DFT results

FeAl5 (001) in Pmma (13.9 Å thick layer) was studied in r²SCAN, where its work function φ equals 4.36 eV.
Mn2Fe (001) in C2/c (7.8 Å thick layer) was studied in r²SCAN+rVV10, where its work function φ equals 5.10 eV.
Within LDA, a sheet of Hf2VS3Se3 in Cm (1 layer) (remark: doubtful) is found to have a work function φ of 5.96 eV.
Ir2Pt (010) in Cmcm (11.6 Å thick layer) was studied in r²SCAN+rVV10, where its work function φ equals 5.79 eV.
TiNbMnRu (110) in P4mm (15.0 Å thick layer) was studied in r²SCAN+rVV10, where its work function φ equals 4.63 eV.
Within GAM, a (101) film of Sc5Cu4Al (~13 Å thick ({510} of the parent cubic lattice)) is found to have a work function φ of 3.51 eV.
Pt7Ag2 (0001) in P-31m (6.9 Å thick layer) was studied in r²SCAN+SOC, where its work function φ equals 5.69 eV.
Ni2Cu2Al3 (11-20) in R3m (6.7 Å thick layer) was studied in r²SCAN, where its work function φ equals 4.33 eV.
The (100) surface of Ca2AlF8 in C2/m (8.8 Å film) was studied in r²SCAN, where its work function φ equals 8.04 eV.
Within HSE06, Ir6CoGa5 (001) in Immm (6.4 Å thick layer) (remark: doubtful) is found to have a work function φ of 4.96 eV.
A sheet of AsSeCl in P6_3mc (3L) was studied in r²SCAN+D3(BJ) (remark: doubtful), where its work function φ equals 7.02 eV.
TaMoO4 (100) in I4_1md (10.3 Å thick layer) was studied in r²SCAN, where its work function φ equals 4.22 eV.
Within optPBE-vdW, MnAgZn (110) in P4/nmm (3.9 Å thick layer) is found to have a work function φ of 4.60 eV.
Within r²SCAN, the (110) surface of Ti4MnCo5 in P4/mmm (6.2 Å film) (remark: doubtful) is found to have a work function φ of 4.41 eV.
Ba3MnN3 (0001) in P6_3/m (10.9 Å thick layer) was studied in r²SCAN, where its work function φ equals 2.50 eV.
Within r²SCAN+SOC, the (100) surface of Pd3InSn2 in Cmcm (12.2 Å film) is found to have a work function φ of 4.53 eV.